Computed values

RbKCdS2 (#119) by M06-SX -> calculated minimum vertical band gap 2.084 eV
ordered Mg0.75Cd0.25Se (#166), constrained to the Mg3ZnSe4 lattice by LDA -> calculated minimum vertical band gap 1.233 eV
RbCsS (#216) by HSE -> calculated minimum vertical band gap 3.521 eV
ordered ZnS0.2Te0.8 (#160) by HSE -> calculated minimum vertical band gap 1.475 eV
AgCu2PS4 (#31) by HSE -> calculated minimum vertical band gap 2.593 eV
HgGa4Sb4S (R3m) by HSE -> calculated minimum vertical band gap 0.443 eV, hole effective mass (harmonic mean over directions) 0.084 m₀
bismuth oxyselenide (Bi2O2Se) (#139), -0.5% strain applied along the [100] axis by HSE -> calculated minimum vertical band gap 2.108 eV
tetragonal platinous sulfide, biaxially strained by -3% in the (100) plane by r²SCAN -> calculated minimum vertical band gap 0.730 eV; vs lab value: unstrained PtS (P42/mmc): optical gap 0.8 eV (300 K, direct)